According to DFT-r2SCAN, Zr$_{12}$Zn$_{3}$In (P4/mmm, #123) has a free-carrier plasma frequency of 3.20 eV, a v$_{F}$,rms of 3.13 ×10⁵ m/s, an electrical resistivity times electron MFP of 16.1 ×10⁻¹⁶ Ω m², a lowest Drude plasma frequency of 3.19 eV, a largest principal value of ω$_{p}$ of 3.20 eV and a best-axis ρλ of 15.7 ×10⁻¹⁶ Ω m².